According to HSE06, Cu4Zn2Si2Te7Se [P1] has an excess enthalpy over a mechanical mixture of P1 Cu2ZnSiTe4 and P1 Cu2ZnSiSe4 of 9.384 meV/atom.
According to HSE06, Cu2ZnSiTe2Se2 [P1, triclinic] has an excess enthalpy over a mechanical mixture of P1 Cu2ZnSiTe4 and P1 Cu2ZnSiSe4 of 13.84 meV/atom.